First-principles data

| Formula | Case | Theory | Remark | Result |
|---|---|---|---|---|
| rupture of the Si–H bond on acid (H₃O⁺) hydrolysis of SiF₃-H in water | 3 additional explicit water molecules, 1 M etchant, associative pathway, not the lowest path found | r2SCAN-D4/SMD//B3LYP-D4 | this method missed its lab check; probably too high, as the hydronium must stay beside the bond | ΔG‡(25 °C, largest rise from reactants or any earlier minimum) 85.2 kJ/mol |
| the aqueous cleavage of the Ge-Si bond of Ge(OH)-Si at a corner of a ten-atom cage cut from silicon and capped with H, as on a (111) face, with Si elsewhere (a cluster model of SiGe) by OH⁻ | 3 further explicit waters, etchant at 1 mol/L, associative path | ωB97M-V/SMD//B3LYP-D4 | this method missed its lab check; ωB97M-V's barriers for Ge and SiGe are far above those from measured etch rates | ΔG‡(25 °C, largest rise from reactants or any earlier minimum) 97.1 kJ/mol; common logarithm of the transition-state theory (TST) rate per bond per second in 1 molar etchant at 25 °C -4.2; common logarithm of the per-bond second-order rate constant k2 in L mol⁻¹ s⁻¹ (Eyring theory, 25 °C, infinite dilution) -4.2 |
| aqueous-phase oxidation of the Si-Si bond of SiH(OSiH₃)(SiH₃)-SiH₃ (Si native-oxide cluster model) by H₂O₂ + HF | 3 explicit H2O added, c(etchant) = 1 mol/L, etchant parts already associated, alternative path other than the lowest, one-step oxidation | PBE0-D3(BJ)/SMD//B3LYP-D4 | this method missed its lab check | ΔG‡(25 °C, largest rise from reactants or any earlier minimum) 94.1 kJ/mol |
| aqueous-phase scission of the indium–nitrogen bond in InCl₂(H₂O)-NHIn(OH)₂(H₂O) (a molecular model for InN) by HF | 3 extra explicit H2O, [etchant] = 1 M, incoming ligand coordinates to the metal first | LC-ωPBE-D3(BJ)/SMD//B3LYP-D4 | this method missed its lab check; the metal has fewer neighbors than in many solids, so may react far more easily than its film; the metal may hold too few waters; ωB97M-V's barriers on metals are below measured ones; forms with a further bridge, which can be much lower, were left out | ΔG‡(25 °C, largest rise from reactants or any earlier minimum) 60.2 kJ/mol; common logarithm of the transition-state theory (TST) rate per bond per second in 1 molar etchant at 25 °C 2.2 |
| the aqueous cleavage of the Ge-Ge bond of Ge(OH)-Ge at a corner of a ten-atom cage cut from germanium and capped with H, as on a (111) face (a cluster model of germanium) by HF2⁻ | 3 further explicit waters, etchant at 1 mol/L, associative path | r2SCAN-D4/SMD//B3LYP-D4 | this method missed its lab check; ωB97M-V's barriers for Ge and SiGe are far above those from measured etch rates | ΔG‡(25 °C, largest rise from reactants or any earlier minimum) 121.7 kJ/mol; common logarithm of the transition-state theory (TST) rate per bond per second in 1 molar etchant at 25 °C -8.5 |
| Sn-O bond cleavage of the Sn(OH)₃-OZn(OH)(H₂O)₂ cluster for an oxide of In, Ga, Zn or Sn such as IGZO or ITO, by H₃PO₄ in aqueous solution | 3 extra explicit H2O, [etchant] = 1 M, incoming ligand coordinates to the metal first | ωB97M-V/C-PCM//B3LYP-D4 | this method missed its lab check; the metal has fewer neighbors than in many solids, so may react far more easily than its film; the metal may hold too few waters; ωB97M-V's barriers on metals are below measured ones; forms with a further bridge, which can be much lower, were left out | ΔG‡(25 °C, largest rise from reactants or any earlier minimum) 47.1 kJ/mol; common logarithm of the transition-state theory (TST) rate per bond per second in 1 molar etchant at 25 °C 4.5 |
| the aqueous cleavage of the Si-Si bond of Si(NH2)3-SiH3 (a cluster model of silicon-rich nitride) by water | 3 further explicit waters, in pure water, an alternative to the lowest path found, associative path | PBE0-D3(BJ)/SMD//B3LYP-D4 | this method missed its lab check | ΔG‡(25 °C, largest rise from reactants or any earlier minimum) 76.9 kJ/mol |
| HF₂⁻(aq) with NH₄⁺(aq) cleaving the Si-Si bond of SiH-Si at a corner of a ten-atom silicon cluster capped with H modelling a (111) surface | associative route in 1 M pre-associated etchant with 3 extra explicit solvent waters | PBE0-D3(BJ)/SMD//B3LYP-D4 | this method missed its lab check; rough, as its top isn't a saddle | ΔG‡(25 °C, largest rise from reactants or any earlier minimum) 125.2 kJ/mol; base-10 logarithm of the per-bond Eyring rate in s⁻¹ at 25 °C and a pre-associated etchant concentration of 1 mol L⁻¹ -9.1 |
| Ge–O scission of Ge(OH)F₂–OSiH₃ (cluster model of SiGe oxide) by H₂O₂ in aqueous solution, O–O bond conserved | 3 additional explicit water molecules, 1 M etchant, associative mechanism | r2SCAN-D4/SMD//B3LYP-D4 | this method missed its lab check; another of the molecules may react from a side branch more easily | Gibbs free energy barrier at 25 °C (largest rise from the reactants or any preceding minimum, including off-path minima) 29.6 kJ/mol; common logarithm of the transition-state theory (TST) rate per bond per second in 1 molar etchant at 25 °C 7.6 |
| aqueous-phase scission of the tin–oxygen bond in Sn(OH)₂F-OSn(OH)₃ (a molecular model for SnO₂) by HF | microsolvated by 3 additional H2O, etchant at 1 M, associative route (new group binds the metal first), not the lowest identified | ωB97M-V/SMD//B3LYP-D4 | this method missed its lab check; the metal has fewer neighbors than in many solids, so may react far more easily than its film; the metal may hold too few waters; ωB97M-V's barriers on metals are below measured ones; forms with a further bridge, which can be much lower, were left out | ΔG‡(25 °C, largest rise from reactants or any earlier minimum) 70.0 kJ/mol |
| the aqueous cleavage of the Sc-O bond of Sc(OH)F(H2O)-OSc(OH)2(H2O) (a cluster model of Sc2O3) by HCl | 3 further explicit waters, etchant at 1 mol/L, its parts already together, a path on which the metal first binds the new group | ωB97M-V/SMD//B3LYP-D4 | this method missed its lab check; the metal has fewer neighbors than in many solids, so may react far more easily than its film; the metal may hold too few waters; ωB97M-V's barriers on metals are below measured ones; forms with a further bridge, which can be much lower, were left out | ΔG‡(25 °C, largest rise from reactants or any earlier minimum) 56.0 kJ/mol; base-10 logarithm of the per-bond Eyring rate in s⁻¹ at 25 °C and a pre-associated etchant concentration of 1 mol L⁻¹ 3.0 |
| aqueous-phase scission of the silicon–oxygen bond in SiF₃-OSi(OH)₃ (a molecular model for SiO₂) by H₃PO₄ | 2 additional explicit water molecules, 1 M etchant, associative pathway, not the lowest path found | LC-ωPBE-D3(BJ)/SMD//B3LYP-D4 | this method missed its lab check | ΔG‡(25 °C, largest rise from reactants or any earlier minimum) 59.6 kJ/mol |